DFT results

* Ba2BiTaO6 [C2/m]: PBE E_f -2.52 eV per atom